{"formula": "a-SiO2 surface terminated by 4.1 Si-CH3 nm⁻²", "case": "tetrakis(ethylmethylamido)hafnium adsorbed, 1.45 nm² of surface per supercell", "xc": "optB88-vdW//r2SCAN+rVV10", "remark": "not checked against measurements; one patch of a glass that a learned potential made; the slab may have a lower form", "molecular adsorption energy (negative if bound) [eV]": -1.23}
{"formula": "non-crystalline HfO2 with 6.7 surface OH groups per square nanometer", "case": "reaction [C6H4N3]* + Hf(NMe2)4 → NMe2* + [C6H4N3]Hf(NMe2)3* (Hf(NMe2)4 = tetrakis(dimethylamido)hafnium) at a full inhibitor layer of benzotriazole (bound by benzotriazole + OH* → C6H4N3* + H2O; 4.2 per nm²), 1.19 nm² of surface per supercell", "xc": "optB88-vdW//r2SCAN+rVV10", "remark": "not checked against measurements; a product has no bond to the surface, and might desorb; one patch of a glass that a learned potential made", "reaction energy (from the separated reactants to the adsorbed products) [eV]": -0.74}
{"formula": "bare (100) face of TiN", "case": "reaction [CH3S]* + Mo(CO)6 → [CH3S]Mo(CO)5* + CO at a full inhibitor layer of methanethiol (bound by MeSH → CH3S* + ½ H2; 6.2 per nm²), less one molecule per cell,, 10 Pa gas pressure, 1.78 nm² cell", "xc": "transition-state theory on rev-vdW-DF2//r2SCAN+rVV10", "remark": "not checked against measurements; with estimated vibrations", "log10 of the net rate per site in s⁻¹, ignoring competing reactions (150 °C)": -17.5, "log10 of the net rate per site in s⁻¹, ignoring competing reactions (250 °C)": -14.5, "log10 of the net rate per site in s⁻¹, ignoring competing reactions (350 °C)": -12.5}
{"formula": "clean copper (111) surface", "case": "reaction [C6H6N]* + Hf(MeCp)2Me2 → Me* + [C6H6N]Hf(MeCp)2Me (Hf(MeCp)2Me2 = dimethylbis(methylcyclopentadienyl)hafnium) at a full inhibitor layer of aniline (bound by aniline → C6H6N* + ½ H2; 5.4 per nm²), less one molecule per cell,, 10 Pa gas pressure, 1.48 nm² cell", "xc": "transition-state theory on optB88-vdW//r2SCAN+rVV10", "remark": "not checked against measurements; a higher saddle may lie on the way; a lower path may exist; a surface atom is drawn up, over an unknown barrier; an inhibitor lifts off the surface, over an unknown barrier; an unconfirmed saddle; with estimated vibrations", "Arrhenius activation energy of the reaction from the adsorbed state (250 °C) [eV]": 2.05, "log10 of the rate constant of the reaction from the adsorbed state in s⁻¹ (250 °C)": -7.6, "log10 of the reverse rate constant in s⁻¹ (250 °C)": 6.7, "log10 of the reaction probability per collision (250 °C)": -18.8}
{"formula": "clean tungsten (110) surface", "case": "reaction MoO2(acac)2 → C10H13MoO6* + H* (by C-H scission; MoO2(acac)2 = bis(acetylacetonato)dioxomolybdenum) at a full inhibitor layer of acetic acid (bound by AcOH → C2H3O2* + ½ H2; 7.4 per nm²), less one molecule per cell,, 1.48 nm² of surface per supercell", "xc": "optB88-vdW//r2SCAN+rVV10", "remark": "not checked against measurements", "transition-state energy (relative to the separated reactants) [eV]": 0.89, "activation barrier (from the adsorbed state) [eV]": 1.83, "shift of the transition-state energy by the inhibitor (inhibited less uninhibited surface, each at its best site) [eV]": 6.07}
{"formula": "clean ruthenium (0001) surface", "case": "bis(ethylcyclopentadienyl)manganese adsorbed, 1.01 nm² of surface per supercell", "xc": "transition-state theory on optB88-vdW//r2SCAN+rVV10", "remark": "not checked against measurements; crowded by its periodic images; the adsorbed molecule has a nearly broken bond; the gas's spin state is unsure", "Arrhenius activation energy of molecular desorption (250 °C) [eV]": 4.14, "log10 of the rate constant of molecular desorption in s⁻¹ (150 °C)": -27.7, "log10 of the rate constant of molecular desorption in s⁻¹ (250 °C)": -18.2, "log10 of the rate constant of molecular desorption in s⁻¹ (350 °C)": -11.8, "log10 of the rate constant of molecular desorption in s⁻¹ (450 °C)": -7.2}
{"formula": "clean molybdenum (110) surface", "case": "reaction MoO2Cl2 → MoO2Cl2* (between the inhibitors) at a full inhibitor layer of octylphosphonic acid (bound by OctPO3H2 → PC8H18O3* + ½ H2; 5.9 per nm²), less one molecule per cell,, 10 Pa gas pressure, 1.54 nm² cell", "xc": "transition-state theory on optB88-vdW//r2SCAN+rVV10", "remark": "not checked against measurements; from a constrained structure, not a true saddle; the reference layer relaxed to a lower form; the top may be a constrained point on the way into the layer; with estimated vibrations", "Arrhenius activation energy of the reaction from the adsorbed state (400 °C) [eV]": 1.42, "log10 of the rate constant of the reaction from the adsorbed state in s⁻¹ (400 °C)": 1.2, "log10 of the reaction probability per collision (400 °C)": -9.0}
{"formula": "O-Ru(C5H5)(CO)2*-bearing amorphous TiO2 (4.1 OH per nm²) from O-H* + Ru(C5H5)(C2H5)(CO)2 → O-Ru(C5H5)(CO)2* + C2H6", "case": "reaction Ru(C5H5)(CO)2* + H2 → RuH(C5H5)(CO)2* + H* (with that H on an atom that held the fragment), 10 Pa gas pressure, 1.46 nm² cell", "xc": "transition-state theory on ωB97M-V//r2SCAN+rVV10", "remark": "not checked against measurements; one patch of a glass that a learned potential made", "Arrhenius activation energy of the reaction from the adsorbed state (250 °C) [eV]": 1.25, "log10 of the rate constant of the reaction from the adsorbed state in s⁻¹ (250 °C)": -0.3, "log10 of the forward rate per site in s⁻¹, ignoring the reverse reaction (250 °C)": -8.0}